DFT results

tetragonal TlSe in I4/mcm
functional: DFT (r2SCAN)
density ρ: 8.01 g/cc
atomization energy per atom: 2.68 eV/atom
measured: density 8.2 g/cm³ (tetragonal)

W2Ca2SrBa3O12 in P1
functional: DFT (r2SCAN)
density ρ: 6.48 g/cc
decomposition energy ΔEd (compound minus competing phases): 8 meV per atom
atomization energy per atom: 6.17 eV/atom

cobalt niobium sulfide (CoNb4S8) in P63/mmc
functional: DFT (r2SCAN)
density ρ: 4.91 g/cc
decomposition energy ΔEd (compound minus competing phases): -5 meV per atom
atomization energy per atom: 5.37 eV/atom
DOS(EF): 0.32 per eV per atom

β-GaSe in P63/mmc
functional: optB86b-vdW
density ρ: 4.94 g/cc
decomposition energy ΔEd (compound minus competing phases): -68 meV per atom
measured: density 5.03 g/cm³ (hexagonal)

Hf4C3O in Cmmm
functional: DFT (r2SCAN)
density ρ: 12.92 g/cc
decomposition energy ΔEd (compound minus competing phases): 27 meV per atom
atomization energy per atom: 7.93 eV/atom
DOS(EF): 0.20 per eV per atom

zirconium gallium oxide (Zr3GaO) in Cmcm
functional: DFT (LDA)
density ρ: 7.40 g/cc
decomposition energy ΔEd (compound minus competing phases): -11 meV per atom
DOS(EF): 0.47 per eV per atom

BaHo2O4 in Pnma
functional: DFT (r2SCAN)
density ρ: 8.21 g/cc
decomposition energy ΔEd (compound minus competing phases): -3 meV per atom

magnesium scandium niobium oxide (Mg8Sc15NbO32) in R-3m
functional: PBE0
density ρ: 3.66 g/cc
decomposition energy ΔEd (compound minus competing phases): 58 meV per atom